Simulation summary

r2SCAN predicts that LiMn11O17 (No. 160) has a max. atomic spin moment ms of 4.420 Bohr magnetons.
LDA gives a 2D sheet of CdNi2Br6 (uniaxially strained in-plane by -1%, normal to a shortest lattice vector) a max. atomic spin moment ms of 1.310 Bohr magnetons, a strain energy of 0.512 meV per atom and a uniaxial stress as force per unit width (positive for tension) of -0.423 N/m.